amorphous Ge$_{30}$Te$_9$Se$_{61}$ (at.%)
functional: r2SCAN+rVV10
remark: a learned potential made the glass
mean Born effective charge (BEC) on germanium atoms: 2.39 e
mean Born effective charge (BEC) on selenium atoms: -1.21 e
mean Born effective charge (BEC) on tellurium atoms: 0.22 e